Calculated properties

- third intermediate in the aqueous cleavage of the Si-O bond of Si(OH)2F-OH by acid hydrolysis with H3O⁺, 3 further explicit waters, etchant at 1 mol/L, associative path; at this point: adduct: ωB97M-V/SMD//B3LYP-D4 Wiberg bond order (WBO) of the silicon–oxygen bond to the leaving group 0.38, charge of the central Si in Knizia's intrinsic atomic orbital scheme 1.94 e, IAO partial charge of the leaving oxygen atom -0.69 e
- second transition state in the aqueous cleavage of the Si-O bond of Si(OH)2F-OH by OH⁻, 3 further explicit waters, etchant at 1 mol/L, associative path; at this point: Si-O breaks and 2 H transfers: ωB97M-V/SMD//B3LYP-D4 Wiberg bond order (WBO) of the silicon–oxygen bond to the leaving group 0.28, charge of the central Si in Knizia's intrinsic atomic orbital scheme 1.93 e, IAO partial charge of the leaving oxygen atom -0.79 e
- second intermediate in the aqueous cleavage of the Si-O bond of SiF3-OAl(OH)3⁻ (a cluster model of a silicate of Al) by water (helped by H3PO4), 3 further explicit waters, etchant at 1 mol/L, associative path; at this point: adduct: ωB97M-V/SMD//B3LYP-D4 Wiberg bond order (WBO) of the silicon–oxygen bond to the leaving group 0.58, charge of the central Si in Knizia's intrinsic atomic orbital scheme 2.02 e, IAO partial charge of the leaving oxygen atom -0.90 e
- first transition state in the aqueous cleavage of the Si-O bond of SiF-O at a corner of the prism Si6O9, on the edge between its two triangles, whose other corners bear H (a cluster model of SiO2) by water (helped by H3PO4), 3 further explicit waters, etchant at 1 mol/L, associative path; at this point: Si-O forms: ωB97M-V/SMD//B3LYP-D4 Wiberg bond order (WBO) of the silicon–oxygen bond to the leaving group 0.70, charge of the central Si in Knizia's intrinsic atomic orbital scheme 1.97 e, IAO partial charge of the leaving oxygen atom -1.00 e, forming-bond Si–O Wiberg index 0.20